Calculations on monoclinic KBPO4F [Cc] with r²SCAN yield an elastic constant C46 of -0.3 GPa. With r2SCAN+U, we obtain for rhombohedral SrNi2TeO6 [R3] (at T = 300 K) a cubic anharmonic force as a percentage of the harmonic force at classical thermal displacements of 15, a percent 4-phonon contribution to τ⁻¹ of heat-carrying phonons of 6 and a coherence contribution to lattice thermal conductivity in percent of 5. With r²SCAN, we obtain for ZrSi2-type HfGe2 an average linear thermal expansivity at T = 300 K of 10.3 ppm/K, a mean α_L (300–1000 K) of 10.7 ppm/K, a mean linear CTE at 300 K (full QHA) of 10.9 ppm/K, an electronic component α_e of the coefficient of thermal expansion of 0.1 ppm/K, a Grüneisen parameter γ at 300 K of 1.64 and a thermal pressure coefficient at 300 K of 3.6 MPa/K. With r²SCAN, we obtain for defect chalcopyrite HgAl2Se4 [I-4] a dimensionless Fröhlich coupling strength for electrons of 0.812, an electron-polaron binding energy E_b of 17 meV, an effective mass of the electron polaron of 0.23 m_0 and a mean polar LO phonon energy of 21 meV.